{"formula": "a-InGaZnO4 (low density, 4.75 g/cc)", "case": "O atom (neighbours Ga at 1.84 Å (which has 3 O), Ga at 1.87 Å (4 O), In at 2.34 Å (5 O); 2.59 Å from the defect) at an O vacancy holding two H (charge 0; as two H on metals; the missing O was bonded to 2 In, 1 Ga and 1 Zn; nearest metals In at 2.0 Å, Ga at 2.3 Å, In at 2.5 Å, Zn at 2.5 Å and Zn at 3.4 Å)", "xc": "HSE06 ΔSCF on r2SCAN geometries", "remark": "not checked against measurements; a learned potential made the glass", "ΔEB(O 1s) with respect to the pristine-film O average [eV]": 0.10}